DFT results

* WMoSe4 (P-6m2), +1.5% biaxial strain in the (0001) plane: GFN1-xTB (tight binding) energy relative to the unstrained cell 4.771 meV/atom, mean in-plane stress, positive in tension 2.540 GPa
* In2WO6 (P42/mnm, no. 136), (001)-plane biaxial strain: +1%: DFT (PBE) energy relative to the unstrained cell 2.187 meV/atom, mean in-plane stress, positive in tension 2.709 GPa
* Ba2SnTiO6 (Fm-3m, no. 225), (001)-plane biaxial strain: -2%: PET-OMAD-S (machine-learned potential) energy relative to the unstrained cell 10.96 meV/atom, mean in-plane stress, positive in tension -6.891 GPa
* Ba2OI2 (Ibam, no. 72), (001)-plane biaxial strain: -1.5%: DFT (PBE) energy relative to the unstrained cell 2.651 meV/atom, mean in-plane stress, positive in tension -0.719 GPa